formula & case & functional & remark & result \\
\hline
otherwise H-covered Si(110) & reaction SiHCl3(g) → SiHCl2* + Cl* (dissociative adsorption) at two bonded surface atoms (bare Si and bare Si), 1.25 nm² cell & HSE06-D3(BJ)//r²SCAN+rVV10 & r2SCAN+rVV10 missed its lab check on barriers & activation barrier (from the adsorbed state) 0.18 eV; transition-state energy (relative to the separated reactants) -0.37 eV; reverse barrier 2.22 eV; overall barrier (largest rise from any state to a later one) 0.18 eV \\
α-quartz SiO2(0001) with 9.7 geminal OH groups per nm² & etch step (*O)SiF3 + HCl(g) → *OH + SiClF3(g) (HCl breaking the last Si-O back bond; once the site has reacted with 1 HF), 1.44 nm² cell & RPBE//r²SCAN+rVV10 & r2SCAN+rVV10 missed its lab check on barriers & activation barrier (from the adsorbed state) 1.76 eV; transition-state energy (relative to the separated reactants) 1.81 eV; reverse barrier (from the adsorbed products) 2.14 eV; overall barrier (largest rise from any state to a later one, desorption included) 1.81 eV \\
amorphous TiO2 with 4.1 OH/nm² & reaction O-H* + SiMe2(NMe2)2 → O-SiMe2(NMe2)* + HNMe2 (SiMe2(NMe2)2 = bis(dimethylamino)dimethylsilane), 1.46 nm² cell & HSE06-D3(BJ)//r²SCAN+rVV10 & r2SCAN+rVV10 missed its lab check on barriers; one patch of a glass that a learned potential made; the saddle may be that of another motion & activation barrier (from the adsorbed state) 0.22 eV; transition-state energy (relative to the separated reactants) -1.10 eV \\
aminated monoclinic HfO2(001), with 3.8 bridging NH2 and 3.8 bridging OH per nm² & reaction N-H* + HfCl4 → N-HfCl3* + HCl (first ligand exchange), 1.06 nm² cell & ωB97M-V//r²SCAN+rVV10 & r2SCAN+rVV10 missed its lab check on barriers; other bonds change too & activation barrier (from the adsorbed state) 1.96 eV; transition-state energy (relative to the separated reactants) -0.64 eV; reverse barrier (from the adsorbed products) 0.15 eV; overall barrier (largest rise from any state to a later one, desorption included) 2.19 eV \\
otherwise H-saturated Si(001)(2×1) & reaction Ge2H6(g) → Ge2H5* + H* (dissociative adsorption) at the two atoms of one dimer (bare Ge and bare Ge), 2.36 nm² cell & RPBE//r²SCAN+rVV10 & r2SCAN+rVV10 missed its lab check on barriers & activation barrier (from the adsorbed state) 0.37 eV; transition-state energy (relative to the separated reactants) 0.62 eV; reverse barrier 1.72 eV; overall barrier (largest rise from any state to a later one) 0.62 eV \\
amorphous Al2O3 with 7.2 OH per nm² & reaction C3H9OSi* + H* → C3H10OSi at a full inhibitor layer of chlorotrimethylsilane (bound by SiMe3Cl + H* → SiC3H9* + HCl; 2.7 per nm²), 1.11 nm² cell & ωB97M-V//r²SCAN+rVV10 & r2SCAN+rVV10 missed its lab check on layers' densities and losses; one patch of a glass that a learned potential made; the slab has a lower form & activation barrier 0.58 eV; reaction energy (to the adsorbed products) 0.34 eV; reaction energy (to the separated products) 1.46 eV; desorption energy of the gaseous product 1.12 eV \\
amorphous Si3N4 with 4.3 × 10¹⁴ F/cm² and 4.3 × 10¹⁴ NH/cm² & etch step (*N)3SiF + COF2(g) → (*N)2SiF2 + *N(COF) (COF2 breaking the Si-N back bond), at the Si that starts bonded to F at 1.58, N at 1.73, N at 1.77 and N at 1.80 Å, whose 1.77 Å bond breaks, 1.16 nm² cell & rev-vdW-DF2//r²SCAN+rVV10 & r2SCAN+rVV10 missed its lab check on barriers; its edge-sharing tetrahedra may be unusually reactive; one patch of a glass that a learned potential made; one site of one small amorphous model; the surface is metastable, as it has a lower form & activation barrier (from the adsorbed state) 1.03 eV; transition-state energy (relative to the separated reactants) 0.55 eV; reverse barrier 1.68 eV; overall barrier (largest rise from any state to a later one) 1.03 eV \\
bare GaP(110) & reaction Be (adatom) + Ga (top layer) → Be (top layer) + Ga (adatom) (an adatom's exchange into the top layer), 1.25 nm² cell & rev-vdW-DF2//r²SCAN+rVV10 & not checked against measurements & activation barrier (from an intermediate) 0.67 eV; reverse barrier (from an intermediate) 1.72 eV \\